Relaxed structures from a DFT study of a 4-layer stack of WSi2N4 in AbBcBbA CaAbAaC AbBcBbA BcCaCcB stacking; sites lettered from the bottom, anions in capitals

They can include metastable forms, forms that only their symmetry keeps from distorting, and reference structures, such as a clean host or a free molecule. Many lattices were held, and may come from another functional.

A free-standing sheet (16 N, 8 Si and 4 W atoms), relaxed in r2SCAN+rVV10:
28
Lattice="2.5073 -1.4476 0 2.5073 1.4476 0 0 0 52" pbc="T T F"
N 0 0 7.591
Si 1.672 0 8.082
N 1.672 0 9.816
W 3.343 0 11.072
N 1.672 0 12.327
Si 1.672 0 14.061
N 0 0 14.551
N 3.343 0 17.547
Si 0 0 18.036
N 0 0 19.77
W 1.672 0 21.025
N 0 0 22.281
Si 0 0 24.014
N 3.343 0 24.503
N 0 0 27.496
Si 1.672 0 27.986
N 1.672 0 29.719
W 3.343 0 30.975
N 1.672 0 32.23
Si 1.672 0 33.964
N 0 0 34.453
N 1.672 0 37.449
Si 3.343 0 37.939
N 3.343 0 39.673
W 0 0 40.928
N 3.343 0 42.184
Si 3.343 0 43.918
N 1.672 0 44.409

A free-standing sheet (16 N, 8 Si and 4 W atoms), relaxed in rev-vdW-DF2:
28
Lattice="2.5192 -1.4544 0 2.5192 1.4544 0 0 0 52" pbc="T T F"
N 0 0 7.516
Si 1.679 0 8.014
N 1.679 0 9.758
W 3.359 0 11.014
N 1.679 0 12.27
Si 1.679 0 14.014
N 0 0 14.512
N 3.359 0 17.508
Si 0 0 18.004
N 0 0 19.749
W 1.679 0 21.005
N 0 0 22.261
Si 0 0 24.005
N 3.359 0 24.501
N 0 0 27.498
Si 1.679 0 27.995
N 1.679 0 29.739
W 3.359 0 30.995
N 1.679 0 32.251
Si 1.679 0 33.995
N 0 0 34.492
N 1.679 0 37.488
Si 3.359 0 37.986
N 3.359 0 39.73
W 0 0 40.986
N 3.359 0 42.242
Si 3.359 0 43.986
N 1.679 0 44.484

A free-standing sheet (16 N, 8 Si and 4 W atoms), relaxed in optB86b-vdW:
28
Lattice="2.5187 -1.4542 0 2.5187 1.4542 0 0 0 52" pbc="T T F"
N 0 0 7.515
Si 1.679 0 8.015
N 1.679 0 9.76
W 3.358 0 11.016
N 1.679 0 12.272
Si 1.679 0 14.017
N 0 0 14.517
N 3.358 0 17.505
Si 0 0 18.004
N 0 0 19.749
W 1.679 0 21.005
N 0 0 22.261
Si 0 0 24.006
N 3.358 0 24.505
N 0 0 27.494
Si 1.679 0 27.994
N 1.679 0 29.739
W 3.358 0 30.995
N 1.679 0 32.251
Si 1.679 0 33.996
N 0 0 34.495
N 1.679 0 37.483
Si 3.358 0 37.983
N 3.358 0 39.728
W 0 0 40.984
N 3.358 0 42.24
Si 3.358 0 43.985
N 1.679 0 44.486

A free-standing sheet (16 N, 8 Si and 4 W atoms), relaxed in LDA:
28
Lattice="2.4984 -1.4425 0 2.4984 1.4425 0 0 0 52" pbc="T T F"
N 0 0 7.647
Si 1.666 0 8.138
N 1.666 0 9.87
W 3.331 0 11.112
N 1.666 0 12.354
Si 1.666 0 14.086
N 0 0 14.576
N 3.331 0 17.575
Si 0 0 18.064
N 0 0 19.796
W 1.666 0 21.038
N 0 0 22.28
Si 0 0 24.012
N 3.331 0 24.501
N 0 0 27.498
Si 1.666 0 27.988
N 1.666 0 29.72
W 3.331 0 30.962
N 1.666 0 32.204
Si 1.666 0 33.936
N 0 0 34.425
N 1.666 0 37.424
Si 3.331 0 37.915
N 3.331 0 39.647
W 0 0 40.889
N 3.331 0 42.131
Si 3.331 0 43.863
N 1.666 0 44.354
